Relaxed structures from a DFT study of a Si vacancy near the interface of SiO2 on relaxed Si0.25Ge0.75(001)

They can include metastable forms and reference structures, such as a clean host or a free molecule. Learned potentials proposed many of the starting structures, and made any amorphous part.

A periodic cell (Ge70H4O72Si65, charge -3, net moment 1 μB), relaxed in HSE06:
211
Lattice="11.2212 0 0 0 11.2212 0 0.0683 0.5976 30.4881" pbc="T T T"
O 10.58 5.546 0.084
O 11.154 0.318 0.342
O 5.391 9.287 0.444
O 3.596 11.119 0.429
Ge 6.695 1.169 0.503
Ge 1.69 7.412 0.5
Si 4.819 4.821 0.728
Si 6.699 6.38 0.739
Si 0.988 1.482 0.81
Si 10.107 10.374 0.834
Si 9.648 4.489 0.899
Si 5.899 8.372 1.72
Si 2.782 0.375 1.814
Ge 5.69 2.933 1.936
Ge 2.931 5.81 1.888
Ge 8.364 0.185 2.04
Ge 0.119 8.646 1.969
Ge 11.075 3.036 2.112
Ge 8.333 5.755 2.329
Ge 4.187 1.602 3.333
Ge 1.476 4.406 3.35
Ge 4.324 7.27 3.292
Ge 7.063 9.816 3.329
Ge 1.607 10.032 3.317
Ge 9.884 7.275 3.436
Ge 9.732 1.597 3.529
Ge 7.035 4.191 3.596
Ge 5.608 11.311 4.699
Ge 0.061 0.137 4.758
Si 2.849 3.006 4.77
Ge 0.053 5.79 4.796
Ge 5.596 5.751 4.801
Si 2.935 8.628 4.753
Si 8.495 8.614 4.836
Si 8.461 2.945 5.002
Ge 1.498 7.231 6.143
Ge 7.018 1.493 6.206
Ge 1.456 1.6 6.151
Si 4.197 4.369 6.183
Si 9.881 4.386 6.22
Ge 7.087 7.172 6.165
Si 4.249 9.976 6.165
Si 9.874 9.981 6.18
Ge 2.864 0.156 7.562
Ge 0.048 2.988 7.592
Ge 5.614 2.974 7.571
Ge 2.855 5.78 7.586
Ge 8.486 5.771 7.606
Ge 0.039 8.595 7.578
Ge 5.647 8.6 7.559
Ge 8.491 11.356 7.599
Ge 4.227 1.584 9.026
Ge 9.859 1.589 9.03
Ge 7.073 4.342 9.018
Ge 1.461 4.371 9.023
Ge 4.254 7.201 9.017
Ge 9.853 7.202 9.048
Ge 1.466 9.976 9.019
Ge 7.076 9.957 9.014
Si 2.868 3 10.416
Si 8.515 3.013 10.425
Ge 0.023 5.734 10.441
Ge 5.674 5.788 10.431
Si 2.853 8.579 10.415
Si 8.44 8.601 10.425
Ge 0.031 11.362 10.444
Ge 5.662 11.387 10.422
Ge 1.486 1.603 11.807
Ge 7.112 1.62 11.801
Si 4.244 4.379 11.774
Ge 1.402 7.22 11.816
Si 9.869 9.902 11.782
Si 4.24 9.969 11.755
Si 9.778 4.431 11.856
Ge 7.16 7.131 11.873
Ge 11.233 3.026 13.173
Ge 5.739 3.128 13.181
Ge 2.815 5.727 13.181
Ge 5.609 8.559 13.15
Ge 8.507 11.337 13.165
Ge 2.897 11.357 13.182
Ge 10.895 8.266 13.275
Ge 8.887 6.153 13.465
Ge 1.295 9.852 14.287
Ge 4.376 1.643 14.535
Ge 9.851 1.602 14.609
Ge 7.161 4.608 14.591
Ge 4.149 7.187 14.617
Ge 7.13 9.855 14.563
Ge 1.38 4.394 14.706
Ge 8.626 8.278 15.791
Si 8.429 3.038 15.946
Si 2.615 8.582 15.852
Ge 0.093 11.301 15.872
Ge 5.774 11.35 15.949
Si 2.865 2.884 15.988
Ge 11.008 5.932 15.952
Ge 5.602 5.907 16.104
Si 2.037 0.852 17.045
Si 10.315 9.479 17.046
Ge 3.751 10.357 16.951
Si 0.799 7.801 17.202
Si 7.224 1.555 17.285
Si 4.257 4.296 17.314
Ge 9.929 4.217 17.433
Si 7.074 7.384 17.411
H 10.905 3.169 18.002
O 8.39 0.933 18.309
O 7.712 6.289 18.446
H 3.945 10.009 18.432
Si 5.539 2.67 18.457
O 3.322 5.047 18.502
O 6.475 8.536 18.469
O 9.896 9.959 18.595
O 1.859 0.826 18.725
O 4.379 1.597 18.937
O 1.012 7.666 18.879
Si 8.883 5.47 19.184
Si 9.013 11.08 19.327
Si 2.942 1.57 19.655
Si 2.405 4.601 19.744
O 0.911 5.18 19.676
O 9.945 6.553 19.806
O 2.312 3.023 19.896
O 6.169 3.191 19.874
Si 0.326 6.666 19.931
Si 6.668 9.162 19.931
O 7.737 10.362 20.04
O 9.974 0.593 20.452
O 8.167 4.779 20.497
O 5.236 9.709 20.509
Si 6.711 4.247 20.93
O 7.15 8.023 21.009
O 3.196 0.945 21.122
O 5.615 5.433 21.063
O 3.009 5.121 21.15
O 3.992 7.515 21.266
O 0.679 7.12 21.458
Si 4.241 5.976 21.68
Si 4.439 8.996 21.721
Si 10.575 11.454 21.907
O 3.142 9.817 22.211
O 10.087 9.942 22.172
O 0.961 11.45 22.174
O 6.839 3.469 22.343
Si 2.571 11.335 22.33
Si 6.939 8.01 22.602
O 5.537 8.785 22.928
O 9.929 1.223 23.015
Si 0.501 6.866 23.025
O 6.919 6.498 23.161
O 4.222 5.841 23.3
O 11.027 5.446 23.37
O 8.139 8.712 23.382
Si 9.675 9.122 23.477
O 10.722 7.938 23.683
O 3.104 0.658 23.772
O 1.907 6.971 23.81
Si 6.579 3.042 23.858
O 5.219 2.201 24.041
Si 9.347 1.935 24.331
O 7.741 2.021 24.318
O 9.909 3.423 24.397
Si 3.208 6.297 24.467
Si 10.151 4.977 24.639
Si 7.174 5.909 24.64
Si 4.095 1.366 24.837
O 6.559 4.409 24.752
O 8.771 5.793 24.832
O 9.719 10.012 24.789
O 2.826 4.998 25.338
O 3.925 7.377 25.431
O 9.788 1.177 25.695
O 3.225 2.432 25.677
O 6.522 6.962 25.702
O 4.759 11.56 25.921
O 10.981 5.172 26.003
Si 10.239 10.882 25.995
O 0.632 10.785 26.111
Si 3.247 3.866 26.395
Si 5.187 7.578 26.421
O 5.223 9.146 26.848
O 4.675 4.182 27.073
Si 4.522 10.576 27.203
O 9.602 10.28 27.355
O 2.915 10.433 27.363
Si 1.437 11.031 27.497
O 2.209 3.833 27.605
Si 10.745 5.091 27.59
O 1.342 1.383 27.797
O 5.004 6.704 27.77
O 9.242 5.584 27.947
O 10.964 3.564 28.127
Si 5.254 5.162 28.217
O 6.819 4.771 28.323
O 0.598 6.1 28.268
Si 1.194 2.87 28.383
O 5.056 11.154 28.635
Si 10.321 9.748 28.703
O 0.655 10.232 28.662
O 10.37 8.153 28.867
Si 8.085 5.437 29.069
Si 0.203 7.077 29.51
O 4.543 4.973 29.648
H 7.435 2.303 29.727
O 7.544 6.832 29.73
O 1.571 2.838 29.938
O 9.518 10.393 29.932
O 8.681 4.476 30.242
Si 5.12 11.332 30.285
H 2.752 9.017 30.406

A periodic cell (Ge70H4O72Si65, charge -4), relaxed in HSE06:
211
Lattice="11.2212 0 0 0 11.2212 0 0.0683 0.5976 30.4881" pbc="T T T"
O 10.56 5.54 0.067
O 11.146 0.309 0.332
O 5.384 9.276 0.433
O 3.588 11.111 0.42
Ge 6.688 1.163 0.504
Ge 1.681 7.403 0.507
Si 4.813 4.814 0.726
Si 6.692 6.372 0.738
Si 0.981 1.471 0.808
Si 10.101 10.366 0.835
Si 9.64 4.479 0.897
Si 5.891 8.364 1.717
Si 2.776 0.364 1.812
Ge 5.68 2.927 1.937
Ge 2.926 5.8 1.893
Ge 8.357 0.176 2.041
Ge 0.11 8.639 1.977
Ge 11.07 3.029 2.109
Ge 8.324 5.742 2.326
Ge 4.176 1.595 3.333
Ge 4.32 7.264 3.294
Ge 7.051 9.807 3.329
Ge 1.602 10.027 3.322
Ge 1.469 4.397 3.356
Ge 9.872 7.262 3.439
Ge 9.726 1.59 3.532
Ge 7.026 4.183 3.599
Ge 5.601 11.31 4.703
Ge 0.053 0.129 4.767
Si 2.844 2.999 4.777
Ge 5.588 5.745 4.809
Ge 0.045 5.781 4.802
Si 2.927 8.62 4.76
Si 8.483 8.603 4.836
Si 8.453 2.937 5.005
Ge 7.01 1.489 6.215
Ge 1.447 1.597 6.159
Si 4.19 4.363 6.194
Si 9.872 4.378 6.229
Ge 1.488 7.222 6.152
Ge 7.077 7.166 6.176
Si 4.242 9.972 6.17
Si 9.863 9.966 6.182
Ge 2.858 0.154 7.571
Ge 0.041 2.981 7.607
Ge 5.621 2.983 7.589
Ge 2.843 5.772 7.598
Ge 8.476 5.762 7.619
Ge 0.018 8.577 7.59
Ge 5.638 8.6 7.571
Ge 8.48 11.337 7.601
Ge 4.225 1.585 9.031
Ge 9.835 1.582 9.031
Ge 1.44 4.378 9.046
Ge 4.256 7.184 9.026
Ge 7.078 9.939 9.033
Ge 1.451 9.966 9.017
Ge 7.075 4.346 9.058
Ge 9.832 7.191 9.077
Si 2.869 3.007 10.42
Si 2.849 8.576 10.407
Ge 0.025 11.366 10.441
Ge 5.662 11.388 10.427
Si 8.564 3.043 10.453
Ge 11.16 5.672 10.488
Ge 5.717 5.843 10.477
Si 8.373 8.533 10.466
Si 9.81 9.913 11.741
Ge 1.479 1.61 11.807
Ge 7.113 1.65 11.784
Si 4.267 4.388 11.762
Ge 1.41 7.163 11.77
Si 4.23 9.968 11.756
Si 9.641 4.508 12.003
Ge 7.29 6.989 12.07
Ge 11.205 3.04 13.138
Ge 5.613 8.532 13.099
Ge 5.789 3.187 13.194
Ge 2.832 5.718 13.183
Ge 11.04 8.409 13.165
Ge 2.92 11.393 13.168
Ge 8.485 11.358 13.156
Ge 9.419 6.652 14.186
Ge 1.344 9.906 14.33
Ge 4.404 1.686 14.522
Ge 7.314 4.76 14.47
Ge 7.048 9.915 14.528
Ge 9.846 1.612 14.596
Ge 4.157 7.202 14.608
Ge 1.42 4.336 14.686
Ge 8.501 8.407 15.808
Si 8.395 3.051 15.896
Si 2.623 8.575 15.859
Ge 0.074 11.318 15.88
Ge 5.755 11.393 15.944
Si 2.887 2.884 15.984
Ge 11.115 5.835 15.959
Ge 5.605 5.881 16.066
Ge 3.748 10.369 16.946
Si 2.032 0.862 17.037
Si 10.299 9.469 17.016
Si 0.784 7.777 17.163
Si 7.232 1.573 17.272
Si 4.261 4.313 17.312
Ge 9.911 4.186 17.397
Si 7.014 7.373 17.387
H 10.893 3.167 18.01
O 8.383 0.925 18.31
Si 5.539 2.678 18.439
O 7.716 6.309 18.417
H 3.937 10.03 18.432
O 3.306 5.032 18.515
O 6.456 8.535 18.466
O 9.888 9.939 18.577
O 1.85 0.839 18.723
O 0.99 7.637 18.847
O 4.373 1.604 18.916
Si 8.875 5.465 19.142
Si 9.013 11.065 19.31
Si 2.946 1.568 19.647
O 0.899 5.161 19.693
Si 2.397 4.589 19.757
O 9.933 6.537 19.797
O 2.317 3.013 19.942
O 6.143 3.168 19.887
Si 0.312 6.652 19.914
Si 6.667 9.156 19.922
O 7.745 10.345 20.042
O 9.983 0.576 20.437
O 8.152 4.77 20.455
O 5.242 9.711 20.517
Si 6.706 4.238 20.912
O 7.144 8.011 21
O 3.214 0.918 21.105
O 5.611 5.424 21.058
O 2.996 5.128 21.163
O 3.999 7.513 21.271
O 0.663 7.126 21.441
Si 4.241 5.97 21.677
Si 4.448 8.992 21.725
Si 10.584 11.449 21.891
O 3.149 9.807 22.224
O 10.094 9.94 22.172
O 0.969 11.443 22.163
O 6.856 3.476 22.336
Si 2.58 11.328 22.319
Si 6.943 7.997 22.591
O 5.548 8.778 22.932
O 9.943 1.224 22.999
Si 0.503 6.868 23.009
O 6.92 6.486 23.153
O 4.231 5.834 23.3
O 11.025 5.452 23.364
O 8.152 8.688 23.369
Si 9.681 9.117 23.473
O 10.741 7.946 23.687
O 3.108 0.662 23.76
Si 6.589 3.039 23.846
O 1.914 6.964 23.787
O 5.228 2.198 24.031
Si 9.355 1.933 24.314
O 7.748 2.01 24.302
O 9.905 3.426 24.381
Si 3.208 6.291 24.458
Si 10.151 4.978 24.632
Si 7.175 5.903 24.634
Si 4.1 1.367 24.826
O 6.569 4.4 24.75
O 8.772 5.797 24.828
O 9.703 10.011 24.786
O 2.816 4.996 25.33
O 3.919 7.372 25.427
O 9.798 1.178 25.679
O 3.232 2.433 25.665
O 6.517 6.957 25.692
O 4.761 11.56 25.912
O 10.979 5.165 25.998
Si 10.237 10.879 25.987
O 0.63 10.773 26.097
Si 3.244 3.866 26.387
Si 5.184 7.574 26.414
O 5.221 9.144 26.833
O 4.671 4.189 27.062
Si 4.521 10.575 27.195
O 2.913 10.43 27.344
O 9.602 10.286 27.35
Si 1.435 11.026 27.484
O 2.206 3.825 27.597
Si 10.739 5.085 27.586
O 1.337 1.379 27.773
O 5.004 6.705 27.765
O 9.235 5.575 27.938
O 10.961 3.556 28.116
Si 5.251 5.162 28.214
O 6.815 4.767 28.312
O 0.593 6.093 28.263
Si 1.19 2.861 28.375
O 5.051 11.149 28.627
Si 10.321 9.746 28.698
O 0.656 10.23 28.651
O 10.373 8.15 28.847
Si 8.081 5.43 29.066
Si 0.198 7.072 29.508
O 4.536 4.969 29.64
H 7.421 2.29 29.72
O 7.538 6.824 29.723
O 1.566 2.821 29.928
O 9.517 10.383 29.927
O 8.675 4.464 30.233
Si 5.115 11.325 30.284
H 2.739 9.006 30.401

A periodic cell (Ge70H4O72Si65, charge -2), relaxed in HSE06:
211
Lattice="11.2212 0 0 0 11.2212 0 0.0683 0.5976 30.4881" pbc="T T T"
O 10.547 5.583 0.085
O 11.135 0.329 0.348
O 3.583 11.127 0.44
Ge 6.674 1.187 0.5
Ge 1.662 7.427 0.486
O 5.38 9.302 0.453
Si 4.8 4.84 0.725
Si 6.684 6.393 0.736
Si 0.975 1.493 0.798
Si 10.087 10.383 0.828
Si 9.633 4.515 0.903
Si 5.888 8.386 1.723
Si 2.766 0.393 1.815
Ge 5.673 2.954 1.936
Ge 2.911 5.834 1.882
Ge 8.347 0.205 2.032
Ge 0.102 8.662 1.969
Ge 11.068 3.058 2.1
Ge 8.315 5.779 2.337
Ge 4.167 1.63 3.335
Ge 1.459 4.432 3.345
Ge 4.303 7.292 3.289
Ge 7.046 9.843 3.329
Ge 1.584 10.055 3.32
Ge 9.857 7.311 3.443
Ge 9.714 1.626 3.516
Ge 7.012 4.217 3.6
Ge 5.59 0.118 4.696
Si 2.918 8.654 4.75
Ge 0.04 0.172 4.756
Si 2.831 3.038 4.773
Ge 0.027 5.815 4.787
Ge 5.573 5.78 4.806
Si 8.478 8.662 4.851
Si 8.443 2.966 4.999
Ge 1.467 7.262 6.127
Ge 6.996 1.521 6.208
Ge 1.435 1.631 6.154
Si 4.175 4.4 6.193
Si 9.861 4.411 6.218
Ge 7.072 7.204 6.163
Si 4.231 10.006 6.16
Si 9.85 10.05 6.203
Ge 2.851 0.192 7.558
Ge 8.468 0.207 7.649
Ge 0.028 3.021 7.603
Ge 5.599 3.001 7.575
Ge 2.81 5.815 7.577
Ge 8.467 5.797 7.602
Ge 0.022 8.64 7.562
Ge 5.639 8.641 7.551
Ge 4.209 1.612 9.03
Ge 1.439 4.393 9.04
Ge 7.039 4.39 9.022
Ge 4.215 7.245 8.972
Ge 9.833 7.254 9.019
Ge 1.435 10.027 9.006
Ge 7.064 9.984 9.029
Ge 9.828 1.703 9.105
Ge 5.667 0.213 10.43
Si 2.852 3.023 10.433
Ge 5.612 5.838 10.389
Ge 11.229 5.815 10.431
Si 2.862 8.642 10.377
Si 8.376 8.554 10.432
Ge 11.217 11.4 10.449
Si 8.498 3.192 10.544
Si 9.805 9.913 11.739
Si 4.262 9.976 11.74
Ge 1.433 1.648 11.811
Ge 7.113 1.681 11.818
Si 4.261 4.383 11.771
Ge 1.488 7.217 11.759
Ge 7.243 6.914 11.871
Si 9.782 4.723 12.027
Ge 11.082 8.408 13.128
Ge 5.646 8.474 13.084
Ge 11.193 3.099 13.239
Ge 5.772 3.182 13.227
Ge 2.844 5.716 13.185
Ge 2.905 11.383 13.165
Ge 8.502 11.365 13.153
Ge 9.655 6.517 14.226
Ge 1.357 9.885 14.353
Ge 4.418 1.629 14.535
Ge 7.089 9.86 14.479
Ge 9.827 1.609 14.631
Ge 7.267 4.732 14.569
Ge 4.181 7.172 14.611
Ge 1.503 4.309 14.732
Ge 8.515 8.289 15.72
Si 2.657 8.552 15.86
Ge 0.086 11.308 15.889
Ge 5.788 11.316 15.941
Si 2.933 2.822 16.018
Si 8.383 3.027 15.951
Ge 11.208 5.737 16.055
Ge 5.577 5.846 16.107
Si 10.321 9.409 16.96
Ge 3.776 10.33 16.963
Si 2.052 0.814 17.067
Si 0.825 7.749 17.17
Si 7.231 1.514 17.293
Si 4.275 4.263 17.358
Si 7.037 7.305 17.382
Ge 9.927 4.118 17.458
H 10.91 3.081 18.029
O 8.405 0.864 18.286
O 7.752 6.232 18.375
O 6.531 8.499 18.427
H 3.98 9.976 18.438
Si 5.555 2.626 18.485
O 3.302 5.004 18.513
O 9.813 9.833 18.491
O 1.866 0.779 18.738
O 0.995 7.623 18.839
O 4.367 1.573 18.935
Si 8.896 5.433 19.176
Si 9.023 10.991 19.288
Si 2.938 1.54 19.672
O 0.901 5.158 19.68
Si 2.39 4.563 19.763
O 9.942 6.533 19.783
O 2.284 2.985 19.898
O 6.202 3.111 19.902
Si 0.32 6.646 19.929
Si 6.688 9.099 19.912
O 7.752 10.303 20.032
O 10.036 0.479 20.378
O 8.159 4.757 20.475
O 5.247 9.639 20.465
Si 6.716 4.206 20.936
O 5.599 5.374 21.03
O 7.163 7.953 20.98
O 3.21 0.923 21.133
O 2.997 5.082 21.165
O 3.999 7.469 21.26
O 0.669 7.127 21.442
Si 4.243 5.931 21.681
Si 4.457 8.952 21.703
Si 10.591 11.405 21.872
O 3.171 9.787 22.194
O 10.076 9.911 22.167
O 0.975 11.392 22.157
Si 2.586 11.298 22.335
O 6.861 3.46 22.357
Si 6.957 7.949 22.579
O 9.932 1.215 22.934
O 5.569 8.752 22.896
Si 0.523 6.872 23.02
O 6.906 6.441 23.144
O 4.242 5.797 23.297
O 11.04 5.46 23.364
O 8.17 8.624 23.359
Si 9.684 9.097 23.483
O 10.78 7.959 23.703
O 3.111 0.625 23.774
O 1.946 6.96 23.768
Si 6.596 3.012 23.868
O 5.235 2.168 24.036
Si 9.373 1.922 24.271
O 7.764 1.985 24.3
O 9.912 3.419 24.315
Si 3.227 6.28 24.456
Si 10.154 4.963 24.617
Si 7.177 5.88 24.636
Si 4.1 1.349 24.835
O 6.576 4.374 24.77
O 8.776 5.783 24.811
O 9.678 10.003 24.785
O 2.824 4.996 25.335
O 3.942 7.37 25.409
O 9.853 1.18 25.629
O 3.229 2.427 25.655
O 6.529 6.945 25.688
O 4.757 11.55 25.927
O 10.963 5.129 25.998
Si 10.244 10.878 25.972
O 0.634 10.738 26.097
Si 3.237 3.855 26.386
Si 5.196 7.569 26.41
O 5.226 9.135 26.846
O 4.658 4.168 27.083
Si 4.518 10.562 27.205
O 9.595 10.321 27.346
O 2.911 10.416 27.365
Si 1.432 11.013 27.484
O 2.182 3.821 27.581
Si 10.722 5.071 27.586
O 1.325 1.369 27.765
O 5.003 6.695 27.756
O 9.22 5.57 27.945
O 10.943 3.548 28.133
Si 5.236 5.157 28.218
O 6.798 4.76 28.342
O 0.568 6.09 28.265
Si 1.176 2.852 28.363
O 5.043 11.149 28.639
Si 10.307 9.764 28.689
O 0.645 10.235 28.662
O 10.35 8.165 28.834
Si 8.067 5.437 29.072
Si 0.174 7.088 29.49
H 7.415 2.328 29.73
O 4.517 4.989 29.651
O 7.528 6.837 29.73
O 1.567 2.819 29.917
O 9.506 10.396 29.929
O 8.665 4.489 30.258
Si 5.104 11.341 30.284
H 2.728 9.037 30.408
